orthorhombic Ta<sub>3</sub>O<sub>7</sub>F (space group Pmmn, no. 59) by r²SCAN+rVV10 (remark: without LO-TO splitting) -> maximum zone-center phonon frequency (no LO-TO splitting) 903 cm^-1
monoclinic NH<sub>4</sub>SbS<sub>2</sub> (space group C2/c, no. 15) by r²SCAN+rVV10 -> calculated density 2.77 g/cm^3, formation energy with respect to competing phases -22 meV/atom, E<sub>coh</sub> 3.27 eV per atom
KNaAu (space group Pnma) by DFT-r2SCAN -> calculated density 4.65 g/cm^3, formation energy with respect to competing phases 25 meV/atom, E<sub>coh</sub> 2.02 eV per atom, total density of states (TDOS) at E<sub>F</sub> 0.51 per eV per atom
tetragonal TcAlSi (technetium aluminum silicide) (space group P4/nmm, no. 129) by r²SCAN+rVV10 -> heat of formation -0.68 eV per atom
trigonal SrMn<sub>2</sub>P<sub>2</sub> (strontium manganese phosphide) (space group P-3m1, no. 164) by r²SCAN+rVV10 -> maximum local moment m<sub>max</sub> 3.85 Bohr magnetons, saturation magnetisation μ_0M_s 0.00 T, E(lowest non-FM order) − E(FM) -388 meV per magnetic atom
monoclinic LiCuO<sub>2</sub> (lithium copper oxide) (space group P2<sub>1</sub>/c, no. 14) by r²SCAN, of the electrons alone, at long wavelengths -> optical birefringence 0.901, refractive index 3.286
Ti2Be2Ge (space group Cmmm) by linear response in PBEsol -> electron-phonon coupling constant 0.24
ScRhTe (space group F-43m) by DFT-r2SCAN -> lightest principal electron mass 0.57 m_e, maximum directional electron effective mass 0.57 m_e, electron DOS mass 1.64 m_e, interband spacing to the next-higher band at the electron band edge 0.53 eV, closest approach in energy of the next band to the lowest conduction band in the vicinity of the CBM 0.53 eV, smallest principal effective mass of holes 0.31 m_e
PbFCl-type CaBrF by r²SCAN+rVV10 -> static dielectric constant κ 7.8
chalcopyrite LiGaTe<sub>2</sub> by DFT-r2SCAN -> average volume per atom 30.0 Å3/atom
orthorhombic CaThB<sub>2</sub>N<sub>2</sub> (space group Amm2, no. 38) by DFT-r2SCAN -> theoretical electronic band gap 0.00 eV
defect chalcopyrite ZnGa2Te4 (space group I-4) by r²SCAN with spin-orbit coupling -> r²SCAN single-axis weight of the spin polarisation at the bottom of the conduction band 78 %, r2SCAN spin splitting at the conduction band minimum 17 meV, r2SCAN spin splitting at the valence band maximum 0.000 meV, r²SCAN valence-band split-off gap Δ<sub>so</sub> 0.845 eV, r2SCAN k-linear spin-splitting coefficient at the CBM 0.65 eV Å
tetragonal Sr<sub>3</sub>RhSi (strontium rhodium silicide) (space group P4/nmm, no. 129), wavelength: 633, thickness: 10 by DFT-PBEsol -> spectrally averaged (400–700 nm) volume-normalised absorption of a small nanosphere in water 39.5 μm² per μm³, spectrally averaged (700–1350 nm) volume-normalised absorption of a small nanosphere in water 8.1 μm² per μm³, mean imaginary relative permittivity ε″ due to interband transitions in the 800–2500 nm range 30.3
orthorhombic HAsO<sub>2</sub> (space group Pca2<sub>1</sub>, no. 29) by DFT-HSE06 -> theoretical minimum direct energy gap 5.00 eV
Na2SnTeO6 (space group R-3) by DFT-HSE06 -> net magnetic moment μ 0.00 μ_B/atom
orthorhombic TiP<sub>2</sub>S<sub>6</sub> (space group Fdd2, no. 43), temperature: 300 by Boltzmann equation in PET-MAD, on a structure that the potential relaxed and DFT didn't -> off-diagonal share of the lattice thermal conductivity at room temperature in an MLIP-based BTE calculation 8 %, fraction of the scattering of heat-carrying phonons arising from four-phonon (4ph) processes at room temperature in a Boltzmann transport calculation with a machine learning interatomic potential (MLIP) 15 %, Λ<sub>50</sub> at room temperature (phonon BTE, MLIP) 28.5 nm
monoclinic K<sub>2</sub>ZnI<sub>4</sub> (potassium zinc iodide) (space group P2<sub>1</sub>, no. 4) by DFT-r2SCAN -> average volume per atom 42.0 Å3/atom
ScPtGa5 (space group P4/mmm) by DFT-PBEsol -> resistivity ρ at 300 K 19.8 micro-ohm cm
RbBr3 (space group P21/c) by r²SCAN+rVV10 -> calculated density 3.86 g/cm^3, formation energy with respect to competing phases 23 meV/atom, E<sub>coh</sub> 2.36 eV per atom
rhombohedral Na<sub>2</sub>Ni<sub>3</sub>S<sub>4</sub> (sodium nickel sulfide) (space group R-3m, no. 166) by DFT-r2SCAN -> calculated density 3.36 g/cm^3, formation energy with respect to competing phases 14 meV/atom, E<sub>coh</sub> 3.84 eV per atom
cubic Ca-Cd-In compound CaCdIn<sub>6</sub> (space group Fm-3m, no. 225) by DFT-r2SCAN -> calculated density 6.84 g/cm^3, E<sub>coh</sub> 2.37 eV per atom, total density of states (TDOS) at E<sub>F</sub> 0.46 per eV per atom
Rb2SnS3 (space group C2/c) by a learned potential, harmonic, on a structure that the potential relaxed and DFT didn't -> frequency of the softest zone-centre optic mode with a machine-learning interatomic potential (negative when imaginary) 48 cm^-1, MLIP highest zone-center phonon frequency without the non-analytical correction 396 cm^-1, minimum phonon frequency over cell-doubling q-points with a machine-learned interatomic potential (negative values denote imaginary frequencies) -23 cm^-1, wavenumber of the largest imaginary mode from a machine-learned force field (written as negative, 0 if absent) -23 cm^-1, upper limit of the phonon spectrum predicted by an ML potential 409 cm^-1
SrMg4P (space group Cmcm) by DFT-r2SCAN -> heat of formation -0.41 eV per atom
hexagonal Ba<sub>2</sub>Pt<sub>2</sub>I (barium platinum iodide) (space group P6<sub>3</sub>/mmc, no. 194) by r²SCAN+rVV10 -> degree of current spin polarization (negative when minority-spin dominated) 13 %, root-mean-square band velocity at E<sub>F</sub> 3.18 10⁵ m/s, minimum plasma frequency over all directions 0.68 eV, ρλ product 34.5 10⁻¹⁶ Ω m², minimum ρλ over the transport axes 23.5 10⁻¹⁶ Ω m², resistivity times electron mean free path along the axis where the product is largest 574.3 10⁻¹⁶ Ω m²
trigonal LiCu<sub>5</sub>Br<sub>6</sub> (lithium copper bromide) (space group P3m1, no. 156) by DFT-r2SCAN -> conduction-band effective mass 0.35 m_e
tetragonal K<sub>2</sub>SeBr<sub>2</sub>Cl<sub>4</sub> (space group I4/m, no. 87) by r²SCAN+rVV10 -> average volume per atom 27.6 Å3/atom
tetragonal Na<sub>2</sub>Ti<sub>2</sub>As<sub>2</sub>H (space group I4/mmm, no. 139) by r²SCAN+rVV10 -> heat of formation -0.78 eV per atom
SeO2 (space group Pmc21) by r²SCAN, of the electrons alone, at long wavelengths -> refractive index 1.812, optical birefringence 0.324; vs lab value: SeO2 (P42/mbc): refractive index 1.76 (at 589 nm), size of the birefringence 0.03 (at 589 nm)
rhombohedral AgYS<sub>2</sub> (silver yttrium sulfide) (space group R-3m, no. 166) by DFT-r2SCAN -> net magnetic moment μ 0.00 μ_B/atom
KBe2Sb2 (space group I4/mmm) by DFT-r2SCAN -> heat of formation -0.20 eV per atom
monoclinic NaSbP<sub>2</sub>S<sub>6</sub> (space group P2<sub>1</sub>, no. 4) by r²SCAN, of the electrons alone, at long wavelengths -> refractive index 2.334, optical birefringence 0.125
orthorhombic BaICl (space group Pnma, no. 62) by DD-r²SCANH with spin-orbit coupling -> theoretical electronic band gap 5.58 eV